DFT results

Compound, Space group, System, Theory, Result
Ba3Sr3Ca8, #2, "neutral Ba vacancy (V_{Ba}) (next to 2 Ba, 6 Ca and 4 Sr), 28-atom cell", r2SCAN+rVV10, electronic DOS in a window of about ±0.4 eV centered on the Fermi energy 1.271 states/eV per atom
Mg2Ta2O7, #2, "(010) surface, 15.4 Å film", HSE06 hybrid DFT, γ_surf 0.91 J/m²
FrTlCl3, -, "(110)-oriented film, about 8 Å thick", HSEsol, VBM depth below vacuum 7.01 eV
ZrNi2Sn, #194, "(11-20) surface, 10.6 Å film", r2SCAN meta-GGA, workfunction 4.44 eV
TiSi4TaC6, #156, "P substituting for Si (P_{Si}) (site 1 of 4), 1 in 16", r2SCAN meta-GGA, energy of substitution 0.78 eV
Nb3As2P, #44, -, GGA-PBEsol, lowest zone-centre optic mode frequency (negative when imaginary) 118.9 cm⁻¹
NbFe2, #227, "neutral Nb-on-Fe antisite (Nb_{Fe}), 24-atom cell", r2SCAN meta-GGA, average outward relaxation of the first-neighbor shell around the defect 0.050 Å; maximum host-atom displacement 0.058 Å
Hf5Ga, Cmmm, "Li substituting for Ga, 1 in 6", mBEEF, electronic DOS in a window of about ±0.4 eV centered on the Fermi energy 1.014 states/eV per atom
Zr3Au, #123, "(110) surface, 6.8 Å film", PET-OMAD-S (machine-learned potential), γ_surf 1.51 J/m²
Sc2TiPt9, P4/mmm, -, LAK, electronic DOS in a window of about ±0.4 eV centered on the Fermi energy 0.495 states/eV per atom
TiMoAl2, #44, "(010) surface, 10.5 Å film", HSE06 hybrid DFT, theoretical E_gap 0.00 eV
WIrRh2, Amm2, "Mo substituting for W (site 2 of 2), 1 in 8", PET-OMat-S (machine-learned potential), energy of substitution 0.10 eV
MgLaSn, #157, "neutral Sn vacancy (V_{Sn}) (next to 3 La and 6 Mg), 27-atom cell, from the pure elements", SevenNet-0 (machine-learned potential), defect formation energy 2.10 eV
CsKPtTe2, Imm2, -, HISS, K0 24 GPa
In2Ga2SnO8, #2, "Al substituting for In (Al_{In}), 1 in 4", GW (G0W0 from r2SCAN), theoretical largest eigenvalue gap in the neighborhood of the Fermi level 3.533 eV; theoretical energy separation between the highest filled and lowest empty states 3.533 eV
Fe4Co4Ni5, I4/m, -, PBEsol+DMFT, largest paramagnetic-state d-shell local moment at long times 2.295 μB; max. d-shell μ_inst 2.618 μB